Computed values

Calculations on NbV2TaO10 (Amm2, #38) with WC yield a formation energy of -2.54 eV atom⁻¹.
With DFT (LDA), we obtain for Cs2Rb2Se3S3 (Cm, #8) (remark: doubtful: it includes the strain energy of another functional's geometry) a formation energy of -0.86 eV atom⁻¹.
Calculations on HfSeTe (P3m1, #156) with optB88-vdW (remark: doubtful: it includes the strain energy of another functional's geometry) yield a formation energy of -1.16 eV atom⁻¹.
Calculations on MoSeTe (P6_3mc, #186) with DFT (LDA) yield a formation energy of -0.51 eV atom⁻¹.
Calculations on Pt3Se4Te2 (P3m1) with DFT (LDA) (remark: doubtful: it includes the strain energy of another functional's geometry) yield a formation energy of -0.40 eV atom⁻¹.
With DFT (PBE), we obtain for ordered AlP0.8As0.2 (R3m, #160) a formation energy of -0.60 eV atom⁻¹.
Calculations on Ti4PbSnBa2O12 (Amm2, #38) with DFT (PBE) yield a formation energy of -2.73 eV atom⁻¹.
Calculations on 4H-GaSe with r2SCAN+rVV10 (remark: doubtful: it includes the strain energy of another functional's geometry) yield a formation energy of -0.67 eV atom⁻¹. In the lab, GaSe (phase not stated) shows a formation enthalpy of -146.4 kJ/mol (298 K).
With PBE+D3(BJ), we obtain for InS (P6_3/mmc, #194) a formation energy of -0.60 eV atom⁻¹. Experiment gives InS (Pnnm) a formation enthalpy of -33 kcal/mol (298 K).
Calculations on a 2D sheet of TaSe2 (P6_3/mmc, #194) (1 layer) with optB88-vdW (remark: doubtful: it includes the strain energy of another functional's geometry) yield a formation energy of -0.75 eV atom⁻¹.
Calculations on Hf3ScN4 (Pm-3m) with DFT (r2SCAN) yield a formation energy of -2.01 eV atom⁻¹.
Calculations on a 2D sheet of Zn3SiGe2S9 with PET-OMAD-S (machine-learned potential) yield a formation energy of -0.42 eV atom⁻¹.